First-principles data

At the DFT-r2SCAN level, bixbyite In2O3 shows an electron Fröhlich coupling constant α of 0.87, a Fröhlich polaron binding energy for electrons of 60.6 meV, a Fröhlich polaron mass for electrons of 0.239 m_0, a Fröhlich hole–LO-phonon coupling constant α of 5.28, an average LO phonon energy of 69 meV and a high-frequency dielectric constant ε_∞ used in the polaron model of 4.33.